Computed values

DD-r2SCANH predicts that Sc2C3N6 (space group C2/m, no. 12) has a calculated widest gap near the Fermi level of 3.379 eV and a calculated gap between filled and empty levels of 3.379 eV.